Computed values

## tetragonal (P42/nmc) phase of HfO₂ doped with Dy on 6.25% of cation sites, with 1.56% of the O sites vacant for charge compensation, stress-free, one quasi-random Hf30Dy2O63 cell
r2SCAN+rVV10 results
average Born effective charge of Dy: 4.00 e
average Born effective charge of Hf: 5.25 e
average Born effective charge of O: -2.63 e

## tetragonal (P42/nmc) phase of HfO₂ doped with Dy on 18.8% of cation sites, with 4.69% of the O sites vacant for charge compensation, stress-free, one quasi-random Hf26Dy6O61 cell
r2SCAN+rVV10 results
remark: the tetragonal cell is distorted, and is tetragonal only on average; nearer to cubic than to tetragonal
average Born effective charge of Dy: 3.98 e
average Born effective charge of Hf: 5.21 e
average Born effective charge of O: -2.61 e